DFT results

* GeSi5C5Sn (P3m1), In substituting for Si (site 1 of 5), 1 in 15: LDA electronic DOS in a window of about ±0.4 eV centered on the Fermi energy 0.094 states/eV per atom
* Nb4InC3 (P63/mmc), Zr substituting for Nb (6-fold site), 4.17% Zr: r2SCAN electronic DOS in a window of about ±0.4 eV centered on the Fermi energy 0.260 states/eV per atom
* VMoSTe₃ (P3m1, no. 156), neutral Te-site vacancy (v_Te) (site 2 of 3), cell size N_atoms = 24: PBE+D3(BJ) (remark: doubtful: the average over energy may be far from the value at the Fermi level itself, and can even change the other way) electronic DOS in a window of about ±0.4 eV centered on the Fermi energy 0.463 states/eV per atom
* SbAs (R3m, no. 160), neutral C interstitial (Cᵢ), cell size N_atoms = 32: LDA electronic DOS in a window of about ±0.4 eV centered on the Fermi energy 0.266 states/eV per atom